Simulation summary

| Crystal | Space group | Case | Functional | Remark | Result |
|---|---|---|---|---|---|
| activated complex for sulfur diffusion into the (0001) face of Ti5Si3 terminated by silicon and titanium | - | 2.1 sulfur atoms nm⁻², on the path linking the energetically preferred surface and subsurface (to 2.15 Å depth) positions | rev-vdW-DF2 | - | maximum displacement of the host atoms 0.59 Å; elastic strain energy stored in the host lattice 1.63 eV |
| Si2H6 on N(CH3)2-covered, Si-terminated Mo3Si(110) (N(CH3)2 coverage 3.7 nm⁻²) | - | supercell area of 1.35 nm² | optB88-vdW//rev-vdW-DF2 | the same calculation in rev-vdW-DF2 missed its lab check on clean surfaces; the layer rearranges into a higher form than its reference, and a lower one may exist; an adsorbate has partly split; an adsorbed state may be short-lived; the search may have missed a lower arrangement of the layer | ΔE_ads (negative for stable adsorption) -1.40 eV; coverage-induced change in adsorption energy from the clean surface (positive if weaker) 0.13 eV |
| ordered Mg0.75Cd0.25Te | P-43m | carbon at an interstitial site (C_i), chemically ordered alloy | r²SCAN+rVV10 | - | dNN(C–Te) at q = +3 2.12 Å; dNN(C–Mg) at q = -2 2.10 Å |
| monolayer of Ga2SSe2 adopting the α-In2Se3 structure, layer sequence Se–Ga–S–Ga–Se from top to bottom | - | in a form with both metals fourfold, on its own relaxed lattice | DFT (r2SCAN) | not checked against measurements | energy difference ΔE with respect to the polar phase -24.23 meV per 5-atom cell |
| a-Al2O3 with 7.2 OH/nm² | - | etch step HCl(g) → Cl (held as an anion, near the surface but with no covalent bond to it) + H (on 1 OH), with the surface's O-H formed, and O-H parted (HCl splitting its H-Cl bond, starting over Al and O), 1.11 nm² supercell | ωB97M-V//r²SCAN+rVV10 | not checked against measurements; one patch of a glass that a learned potential made; the surface is metastable, as it has a lower form | adsorption energy of the reactant in the initial state, negative when bound -0.46 eV; energy of the product relative to the separated reactants -1.31 eV |
| diamond cubic Si | Fd-3m | interstitial B, charge -1 | r²SCAN + T-matrix | not checked against measurements; rough, as its electronic state depends on the k-points | lowest-lying phonon scattering resonance frequency, phase-shift derived, sharp or broad 3.0 THz |
| amorphous In-Ga-Zn oxide (In:Ga:Zn = 1:2:1) | - | O atom (bonded to 1 In and 2 Ga; 3.94 Å from the defect) at an O vacancy holding one H (charge -1; as H on metal; the missing O was bonded to 1 In, 1 Ga and 1 Zn; nearest metals Zn at 1.7 Å, Ga at 1.9 Å, In at 2.6 Å, Ga at 3.0 Å and Ga at 3.4 Å) | LAK on r²SCAN geometries | such values missed their lab check; a learned potential made the glass; it may ionize in a larger cell; metals trap two of the electrons, and in HSE06 such forms are almost never as stable as charge +1 | ¹⁷O NMR quadrupolar coupling parameter C_Q 5.19 MHz |
| Ti2N | P42/mnm | In migration by the vacancy mechanism, on Ti's site, paired with a vacancy of Ti, rich limits set by the pure elements or spontaneous vacancies, ignoring other compounds | DFT (r2SCAN) | this method missed its lab check; diffusion in real samples may be far faster | Q with thermal equilibrium vacancies (Ti-rich limit) 5.19 eV; Q with thermal equilibrium vacancies (N-rich limit) 2.99 eV |
| nitrided SiO2 film on the polar 4H-SiC surfaces | - | Si atom (bonded to 3 O at 1.62 to 1.64 Å and 1 C at 1.96 Å; 1.0 Å from the defect's centre; 1.4 Å into the amorphous SiO2 from the interface at the C face (000-1) of 4H-SiC) at an O vacancy (charge 0; 0.6 Å into the amorphous SiO2 from the interface at the C face (000-1) of 4H-SiC) in a stack | hybrid DFT (HSE06) | one small model of the interface; a lower structure may be missing | ground-state IAO charge of Si 1.66 e |
| non-crystalline In–Ga–Zn oxide with [In]:[Ga]:[Zn] = 2:1:1 | - | O atom (bonded to 1 In, 2 Ga and 1 Zn; 3.50 Å from the defect) at interstitial H (charge -1; as a hydroxyl; nearest metals In at 2.4 Å, Ga at 2.5 Å, In at 2.8 Å, In at 2.8 Å and In at 3.2 Å) | HSE06 on r²SCAN geometries | such values missed their lab check; a learned potential made the glass; it may ionize in a larger cell; metals trap two of the electrons, and in HSE06 such forms are almost never as stable as charge +1; includes a lasting rearrangement of the glass | ¹⁷O NMR quadrupolar coupling parameter C_Q 2.48 MHz |
| H-Ge(111) surface with each top Ge atom singly terminated | - | etch step (*Ge)SiH2F → *GeH + SiHF(g) (SiHF leaving), cell area 1.25 nm² | HSE06-D3(BJ)//r²SCAN+rVV10 with a CCSD(T) cluster correction | r2SCAN+rVV10 missed its lab check on desorption | rxn energy (to sep. products) 2.52 eV |
| one He atom on free-standing graphene with a 16-atom hole (four rings, fused as in pyrene) whose 10 rim atoms each carry one F | - | - | rev-vdW-DF2 on r²SCAN+rVV10 geometries | r2SCAN+rVV10 missed its lab check on the few such cases measured | energy of the physisorbed state relative to the separated adsorbate and surface -0.030 eV |
| intermediate of the gas-phase ligand exchange Ni(CH2CHCH2)2 + SiH3N(CH3)2 → Ni(CH2CHCH2)(N(CH3)2) + SiH3CH2CHCH2 | - | S = 0, new bonds formed and old bonds not yet broken | PBE0-D3(BJ)//ωB97X-D3(BJ) | not checked against measurements | H − H(separated reactants) at 298 K 57.3 kJ mol⁻¹ |
| restructured, hydroxylated tetragonal-phase SrTiO3(001) slab, SrO-terminated, with OH bridging pairs of Sr and lattice OH, 1.7 OH per square nanometre swapped for Cl | - | reaction OH(surface) + HCl(g) → Cl(surface) + H2O(g), 1.21 nm² supercell | RPBE//r²SCAN+rVV10 | not checked against measurements | mean ΔE_rxn from zero up to this coverage -1.01 eV; mean reaction energy between 0.8 nm⁻² and this coverage -0.98 eV |
| low-cristobalite SiO2 (101) facet terminated by single silanols at 4.9/nm² | - | N atom (in C6H17N3Zr; bonded to 2 C and Zr; N-C 1.35 to 1.46 Å, N-Zr 2.10 Å) of the adsorbed product of the step O-Zr(NMe2)3* + H → O-Zr(NMe2)2(NMeCH2)* + H2 (earlier: Zr(NMe2)4 binds at O-H and loses NMe2 as HNMe2), adsorbate coverage of 0.61 per nm² | r²SCAN on r²SCAN+rVV10 geometries | the product may have lower forms | Bader effective charge of nitrogen in the ground state -1.35 e; q_Bader(N) with the core hole (hole charge included) -1.25 e; Bader electrons gained by the adsorbate upon core-hole creation (overestimates the charge transfer) 0.12 |
| interstitial C near the interface of Si4O5N2 on Si(001) | - | 0.7 Å into the Si from interface 2, bonded to 1 H + 3 Si at charge +2, bonded to 3 Si at charge -2 | HISS | one site in one model; the defect moves or rebonds away from this site; the same calculation in HSE06 missed its lab check | defect level (+2/+1) above EV of silicon 0.31 eV; defect level (+1/0) above EV of silicon 0.37 eV |